crystal; space group; experiment; theory; bulk modulus [GPa]
Mo3GaSi5; C2; -; DFT-r2SCAN; 211
BeCu6Er6Si5; P31m, no. 157; -; DFT-r2SCAN; 101
V4ThDy3O12; P21/m, no. 11; -; DFT-r2SCAN; 195
La2SrTe4; I-42d, no. 122; -; r²SCAN+rVV10; 48
ordered In0.2Al0.8N; I-4, no. 82; -; DFT-r2SCAN; 196
Na7AgTe4; P42/nmc; -; r²SCAN+rVV10; 24
TiHfTe; P4/nmm, no. 129; -; r²SCAN+D4; 48
IrBa2KO6; P21/c, no. 14; -; DFT-r2SCAN; 74
Rh; Fm-3m, no. 225; bulk modulus = 270.4 GPa (300 K); DFT-r2SCAN; 282
CuAu-ordered InGaP2; P-4m2; -; r²SCAN+rVV10; 79
CrY2O6; C2/c, no. 15; -; DFT-r2SCAN; 126
Ni2GeSi; P21/m; -; DFT-r2SCAN; 163